compound & case & method & remark & ¹⁷O quadrupolar coupling constant C_Q [MHz] \\
\hline
InGaZnO$_4$ quenched into the amorphous state at 3 K ps⁻¹ & O atom (bonded to 1 In, 1 Ga and 1 Zn; 2.71 Å from the defect) at an O vacancy holding one H (charge -1; as H on metal; the missing O was bonded to 1 In and 2 Ga; nearest metals Ga at 1.6 Å, In at 1.6 Å, Ga at 2.2 Å, In at 3.1 Å and Ga at 3.6 Å) & HSE06 on r²SCAN geometries & such values missed their lab check; a learned potential made the glass; metals trap two of the electrons, and in HSE06 such forms are almost never as stable as charge +1 & 4.49 \\